formula & space group & method & result \\
\hline
CsCrGe$_2$Br$_8$ & P$\bar{3}$, trigonal & r2SCAN+U+rVV10 & minimum Ge–Br interatomic distance 2.43 Å; minimum Cr–Br interatomic distance 2.52 Å; minimum Cs–Br interatomic distance 3.65 Å \\
La$_2$NIBr$_2$ & C2/m, monoclinic & r2SCAN+rVV10 & energy above the ground-state hull 49 meV/atom; crystal binding energy relative to isolated atoms 5.01 eV atom⁻¹; D$_{calc}$ 5.36 g/cm3; DFT+SOC formation energy -2.064 eV atom⁻¹ \\
Ni$_5$Zn$_2$Sb & I4/mmm, tetragonal & r2SCAN meta-GGA & Ni 3d contribution to N(E$_F$) in states per eV per Ni atom 0.57; Zn 3d contribution to N(E$_F$) in states per eV per Zn atom 0.015; Sb 5s contribution to N(E$_F$) in states per eV per Sb atom 0.095; Sb 5p contribution to N(E$_F$) in states per eV per Sb atom 0.31 \\
CaPaCl$_6$ & C2/m, monoclinic & r2SCAN+rVV10 & effective mass of electrons 6.50 m₀ \\
C$_{10}$H$_{21}$Cl$_2$N$_3$OPt & P$\bar{1}$, triclinic & r2SCAN + spin-orbit coupling & spin splitting of the valence band 0.00 meV; spin-splitting coefficient α$_{VB}$ 0.00 eV Å; CB spin splitting 0.00 meV; conduction-band spin-splitting constant α 0.00 eV Å \\
Rb$_2$LiGeI$_5$ & Cmc2$_1$, orthorhombic & r2SCAN+rVV10 & EFG tensor eigenvalue V$_{zz}$ for Li 0.089 ×10²¹ V/m²; Li-site field-gradient asymmetry parameter 0.37; Li NQCC (absolute value) 0.086 MHz; highest-frequency Li NQR line 0.044 MHz; EFG tensor eigenvalue V$_{zz}$ for Ge -4.26 ×10²¹ V/m²; Ge-site field-gradient asymmetry parameter 0.14 \\
cadmium telluromolybdate & P$\bar{4}$2$_1$m, tetragonal & r2SCAN+rVV10 & electron effective mass in the ab plane 1.1 m₀; electron effective mass along c 16 m₀ \\
LaYB12 & Fm-3m & r2SCAN meta-GGA & R(450 nm) 27 %; R(550 nm) 20 %; R(633 nm) 7 %; R(650 nm) 5 % \\
La$_2$RuZnC & P4/mmm, tetragonal & r2SCAN meta-GGA & avg. Bader charge (La) 1.45 e; avg. Bader charge (Ru) -0.58 e; avg. Bader charge (Zn) -0.90 e; avg. Bader charge (C) -1.43 e \\
Cs$_3$Tb$_2$YTe$_6$ & C2/m, monoclinic & r2SCAN+rVV10 & energy offset between the first and second valence bands 0.00 eV \\
La$_2$In$_2$Ga & C2/m, monoclinic & r2SCAN meta-GGA & 5p orbital population per In atom (occupied states) 2.1; occupied In 5p band centre relative to E$_F$ -1.76 eV; 4s orbital population per Ga atom (occupied states) 1.1; occupied Ga 4s band centre relative to E$_F$ -6.27 eV; 4p orbital population per Ga atom (occupied states) 2.2; occupied Ga 4p band centre relative to E$_F$ -2.07 eV \\
LaTa$_4$O$_{12}$ & Im$\bar{3}$m, cubic & r2SCAN meta-GGA & net spin moment μ$_S$ from a spin-orbit calculation 0.99 μB per formula unit \\
MgTiZn$_6$ & P4/mmm, tetragonal & r2SCAN meta-GGA & N(E$_F$) 0.52 per eV per atom \\
Ba$_2$Pd$_6$GeTe & C2/m, monoclinic & r2SCAN meta-GGA & unscreened Drude ħω_p 2.61 eV; lowest principal unscreened plasma frequency 2.35 eV; energy of the lowest plasmon mode 21.25 eV; solar absorptance at zero transmittance 52 %; visible light transmittance of a 10 nm film 28 %; width of the photon-energy range with hyperbolic dispersion 0.00 eV \\
Co3PtSe8 & C2/m & r2SCAN+rVV10 & interband imaginary permittivity ε″ at 0.5 eV 30; interband imaginary permittivity ε″ at 0.75 eV 25; interband imaginary permittivity ε″ at 1 eV 25; interband imaginary permittivity ε″ at 1.25 eV 21; interband imaginary permittivity ε″ at 1.5 eV 19; interband imaginary permittivity ε″ at 2 eV 16 \\
NbPdCu$_4$ & F$\bar{4}$3m, cubic & r2SCAN meta-GGA & elastic modulus c$_{11}$ 300 GPa; elastic modulus c$_{12}$ 135 GPa; elastic modulus c$_{44}$ 88.1 GPa \\